Crystal, Space group, Functional, Electronic density of states near the Fermi level (within about 0.2 eV) [states/eV per atom]
PdInBi, P63mc, AM05, 0.490